Computed values

Calculations on one NH3 molecule in vitreous As<sub>2</sub>Se<sub>3</sub> with transition-state theory on r2SCAN+rVV10 (remark: not checked against measurements; a learned potential made the glass; may hold only below about 10^4 Pa; uncertain by an order of magnitude or more; a real film may be far more permeable; in some cells one of the path's saddles is unconfirmed, so the barrier may be too low, or a lower path may be missing) yield a dilute-gas permeability at 25 °C (log10 of the value in mol/(m s Pa), median of 5 cells) of -22.7.

With transition-state theory on r2SCAN+rVV10, we obtain for one NO molecule in normal-density amorphous SiO<sub>2</sub> generated by bond switching (remark: not checked against measurements; the glass is a bond-switching model; the search can miss sites where the gas takes an electron or reacts; uncertain by an order of magnitude or more; a real film may be far more permeable; in some cells one of the path's saddles is unconfirmed, so the barrier may be too low) a dilute-gas permeability at 25 °C (log10 of the value in mol/(m s Pa), median of 5 cells) of -22.8, a dilute-gas permeability at 200 °C (log10 of the value in mol/(m s Pa), median of 5 cells) of -20.1, a dilute-gas permeability at 400 °C (log10 of the value in mol/(m s Pa), median of 5 cells) of -18.7 and a dilute-gas permeability at 900 °C (log10 of the value in mol/(m s Pa), median of 5 cells) of -17.1.